{"compound": "Cd5HgS6 (010)", "space_group": "Cm", "system": "film thickness 12.6 Å", "method": "GGA-PBE", "theoretical electronic band gap [eV]": 1.21}